Q: What does ωB97M-V//ωB97X-D3(BJ) give for the gas-phase dissociation MnMe(CO)⁺ → MnMe + CO⁺ (remark: not checked against measurements; unsure, as CCSD(T) disagrees; a ground state's spin is unsure)?
A: The energy change on dissociation at 0 K is 8.48 eV.

Task: estimate the transition-state theory on rev-vdW-DF2//r²SCAN+rVV10 result for the etch step (*O)2Si(OH)2 + HCl(g) → (*O)2SiCl(OH) + H2O(g) (HCl replacing OH) on amorphous SiO2 with 4.1 OH per nm² (at a site where one Si atom starts bonded to O at 1.60, O at 1.63, O at 1.64, O at 1.64 Å, 1.45 nm² cell) (remark: r2SCAN+rVV10 missed its lab check on barriers; one patch of a glass that a learned potential made; one site of one small amorphous model; the surface is metastable, as it has a lower form).
Answer: log10 of the pseudo-first-order rate constant in s⁻¹ per free site, from the gas at 1 Torr and 25 °C -10.1, log10 of the pseudo-first-order rate constant in s⁻¹ per free site, from the gas at 1 Torr and 250 °C -4.7, log10 of the pseudo-first-order rate constant in s⁻¹ per free site, from the gas at 1 Torr and 600 °C -1.8, log10 of the surface reaction rate constant in s⁻¹ at 25 °C, from the adsorbed state -4.9, log10 of the surface reaction rate constant in s⁻¹ at 250 °C, from the adsorbed state 2.4 and log10 of the surface reaction rate constant in s⁻¹ at 600 °C, from the adsorbed state 6.2

Q: What does PBE0-D3(BJ)//ωB97X-D3(BJ) give for the gas-phase dissociative electron attachment e⁻ + nPrNH2 → CH3CH2CHNH2⁻ + H (parent molecule: propylamine) (remark: not checked against measurements)?
A: The thermochemical threshold at 0 K is 4.16 eV.

Q: What does BEEF-vdW on rev-vdW-DF2 geometries give for an ordered monolayer of the thiol C11H24OS (R-SH → RS* + ½ H2, R = 11-hydroxyundecyl) on (0001) face of bare cobalt (grafting density 3.81 molecules/nm², 1 per simulation cell) (remark: not checked against measurements; uncertain by about 0.2 μB)?
A: The change in the ferromagnetic slab's spin magnetic moment on monolayer formation is -0.5 μB per molecule.

Q: What does optB88-vdW//rev-vdW-DF2 give for an adlayer of atomic Rh on Si-terminated MnP-type RhSi(011) (axes b < a < c) (1.58 nm² cell) (remark: not checked against measurements)?
A: The average formation energy per adsorbate at a coverage of 0.6 nm⁻², relative to bulk Rh is 0.65 eV.

Q: What does B2GP-PLYP-D3(BJ)//ωB97X-D3(BJ) give for the gas-phase dissociation POBr → PBr + O (remark: not checked against measurements)?
A: The bond cleavage energy at 0 K is 6.36 eV.

Task: estimate the harmonic transition-state theory on rev-vdW-DF2 result for the reaction Nb(CH2)(CH3)* → Nb(CH3)* + CH2* on Si-terminated NbSi2(10-12) (remark: this method missed its lab check on barriers).
Answer: log10(k$_1$/s⁻¹), forward step, T = 200 °C 4.8, log10(k$_1$/s⁻¹), forward step, T = 300 °C 6.2, log10(k$_1$/s⁻¹), forward step, T = 400 °C 7.2 and base-10 logarithm of the per-site reverse rate constant in s⁻¹ at 300 °C and unit coverages 5.3

Q: What does RPBE//rev-vdW-DF2 give for SiBr3N(CH3)2 adsorbed on Si-terminated C54-TiSi2(111) (remark: the same calculation in rev-vdW-DF2 missed its lab check)?
A: The ΔE$_{ads}$ (negative for stable adsorption) is 0.36 eV and the ΔE$_{form}$ against gas-phase CH$_4$, NH$_3$, SiH$_4$, HBr and H$_2$ is 0.29 eV.

Task: estimate the RPBE result for Pd grown pseudomorphically on W(100) (remark: the same calculation in r2SCAN+rVV10 missed its lab check on wetting; this method wrongly makes the bulk metal magnetic).
Answer: energy per atom to add ML 1, referenced to strain-free bulk metal (negative if wetting) -1.22 eV, layer-resolved formation energy per atom, ML 2, relative to unstrained bulk metal -0.28 eV, layer-resolved formation energy per atom, ML 3, relative to unstrained bulk metal 0.22 eV and change in surface free energy from the first ML at 0 K, with the metal chemical potential set to the bulk metal -1.91 J/m2

Task: estimate the PBEsol ΔSCF on r²SCAN+rVV10 geometries result for a surface Ti atom (bonded to 3 N and 3 F; 1.3 Å below the surface's top heavy atom; one of 12 alike) of TiN(111), with a full layer of F in the places of the next N (remark: its lab check passed, but had no case like this; an idealized termination).
Answer: Ti 2p3/2 core-level shift with respect to the substrate line -0.16 eV

Task: estimate the DFT-PBEsol result for a single Rh adatom on Ir(111) (remark: the same calculation in r2SCAN+rVV10 missed its lab check on metal adatoms).
Answer: atomic adsorption energy with respect to the isolated atom (negative means binding) -5.274 eV

Task: estimate the RPBE//r²SCAN+rVV10 result for the reaction 2 As (top layer) → As2(g) + a dimer vacancy (desorption of a group V dimer) at the two atoms of one dimer (bare As and bare As) on clean AlAs(001)-β2(2×4) (top-layer dimer, 2.57 nm² cell) (remark: not checked against measurements; for the first to leave a perfect terrace).
Answer: energy change of reaction, final state = separated products 3.13 eV